one C atom on free-standing graphene with a hole left by removing the six carbons of one ring, where it lands; r2SCAN+rVV10; m_opp,max within the PAW sphere: 0.57 μB; maximum local moment magnitude, PAW-sphere integrated: 0.80 μB
one H atom on free-standing monolayer h-BN with a single B vacancy, where it lands; r2SCAN+rVV10; m_opp,max within the PAW sphere: 0.60 μB; maximum local moment magnitude, PAW-sphere integrated: 0.60 μB
single H₂ molecule on freestanding single-layer 1H-MoS₂ with a one-ring pore removing three Mo and three S columns, in its physisorption well; HSE06-D3(BJ) on r2SCAN+rVV10 geometries (remark: the molecule can also react with the sheet); m_opp,max within the PAW sphere: 0.53 μB; maximum local moment magnitude, PAW-sphere integrated: 0.62 μB; computed HOMO–LUMO gap at the Γ point in a periodic sheet of 72 atoms: 0.88 eV